{"compound": "ZrO2:Ga (6.25 cat%) in the monoclinic P21/c phase with compensating V_O on 1.56% of sites", "system": "polar-phase (001) in-plane lattice, ε∥ = +2%, this phase in its lowest-energy epitaxial orientation, single quasirandom Zr30Ga2O63 supercell", "method": "r²SCAN+rVV10", "remark": "not checked against measurements", "shortest axis of the pseudocubic unit cell [Å]": 5.143, "pseudocubic lattice parameter bpc, with apc ≤ bpc ≤ cpc [Å]": 5.152, "longest edge of the pseudocubic cell [Å]": 5.366}